Simulation summary

Calculations on Cr20O29S [C2] with r2SCAN+U yield a density of 5.14 g/cm³ and an energy above competing phases of 42 meV/atom.